Simulation summary

Crystal, Symmetry, Case, Functional, Remark, Result
trigonal YOF (0001), -, -, the study of adsorption in HSE06 (starting from r2SCAN's structures), -, E_ads of H2O (HSE06) -0.49 eV; E_ads of NH3 (HSE06) -0.50 eV; H2O adsorption energy minus NH3 adsorption energy with the HSE06 hybrid functional 0.02 eV
NdBiO2Cl2 (001), No. 129, slab: large, the study of adsorption in HSE06 (starting from r2SCAN+rVV10's structures), -, E_ads of H2O (HSE06) -0.28 eV
WIr2Zn (001), No. 123, slab: large, the study of adsorption in HSE06 (starting from r2SCAN's structures), on one of two sides that nearly tie, E_ads of H2O (HSE06) -0.37 eV; H2O adsorption energy minus NH3 adsorption energy with the HSE06 hybrid functional 0.491 eV
pyrochlore Mn2In2O7 (211), -, -, the study of adsorption in HSE06 (starting from r2SCAN's structures), -, E_ads of H2O (HSE06) -1.21 eV
LiTaO2 (0001), No. 194, slab: large, the study of adsorption in HSE06 (starting from r2SCAN's structures), -, E_ads of H2O (HSE06) -0.80 eV; E_ads of NH3 (HSE06) -0.62 eV; H2O adsorption energy minus NH3 adsorption energy with the HSE06 hybrid functional -0.17 eV
β-Li3PO4 (110), -, -, the study of adsorption in HSE06 (starting from r2SCAN's structures), -, E_ads of H2O (HSE06) -0.66 eV; E_ads of NH3 (HSE06) -0.56 eV; H2O adsorption energy minus NH3 adsorption energy with the HSE06 hybrid functional -0.09 eV
NiSnO3 (0001), No. 148, slab: large, the study of adsorption in HSE06 (starting from r2SCAN's structures), -, E_ads of H2O (HSE06) -0.68 eV
SnGe3O8 (011), No. 71, -, the study of adsorption in HSE06 (starting from r2SCAN's structures), -, E_ads of H2O (HSE06) -1.41 eV
YVO3, Pnma, (121) surface, the study of adsorption in HSE06 (starting from r2SCAN's structures), -, E_ads of H2O (HSE06) -1.06 eV; E_ads of NH3 (HSE06) -1.21 eV; H2O adsorption energy minus NH3 adsorption energy with the HSE06 hybrid functional 0.15 eV
Mg3NiO4 (100), No. 139, -, the study of adsorption in HSE06 (starting from r2SCAN's structures), -, E_ads of H2O (HSE06) -0.47 eV; E_ads of NH3 (HSE06) -0.47 eV; H2O adsorption energy minus NH3 adsorption energy with the HSE06 hybrid functional 0.00 eV